Within PBEsol ΔSCF on r2SCAN geometries, Ga_As in CuAu-type InGaAs2 (In and Ga in alternate (001) planes (the real alloy is mostly random), charge 0, atom: As with 2 Ga at 2.50 to 2.51 Å and 2 In at 2.68 to 2.74 Å, 3.9 Å from the defect) (remark: such values missed their lab check; one k-point can split like atoms by about 0.3 eV) is found to have a core-level As 3d binding-energy shift (relative to the perfect crystal) of 0.09 eV. Sn on Ga's site next to a vacancy of Ga in zinc-blende GaAs (F-43m) (charge -2, atom: As with 3 Ga at 2.41 to 2.43 Å, 2.2 Å from the defect) was studied in HSE06 ΔSCF on r2SCAN geometries (remark: such values missed their lab check; one k-point can split like atoms by about 0.3 eV), where its core-level As 3d binding-energy shift (relative to the perfect crystal) equals -1.14 eV.